Calculated properties

crystal	symmetry	system	method	remark	result
Si	-	(As_Si + Siᵢ) complex, q = +1	r2SCAN meta-GGA	such values missed their lab check; one k-point can split like atoms by about 0.3 eV; the frozen core may make Si's shifts 10 to 20% too large	initial-state Si 2p core-level binding energy shift relative to the pristine crystal for an atom 4.5 Å from the defect center 0.30 eV
β-N₄Si₃	P6₃/m	Nᵢ center, charge state -1, at the N site coordinated by 3 Si at 1.73–1.74 Å	r2SCAN meta-GGA	such values missed their lab check; the frozen core may make Si's shifts 10 to 20% too large	initial-state Si 2p core-level binding energy shift relative to the pristine crystal for an atom 1.7 Å from the defect center -0.90 eV; initial-state Si 2p core-level binding energy shift relative to the pristine crystal for an atom 1.8 Å from the defect center -0.75 eV; initial-state Si 2p core-level binding energy shift relative to the pristine crystal for an atom 2.2 Å from the defect center -0.38 eV; initial-state Si 2p core-level binding energy shift relative to the pristine crystal for an atom 2.6 Å from the defect center -0.96 eV; initial-state Si 2p core-level binding energy shift relative to the pristine crystal for an atom 2.9 Å from the defect center -0.45 eV; initial-state Si 2p core-level binding energy shift relative to the pristine crystal for an atom 3.1 Å from the defect center -0.52 eV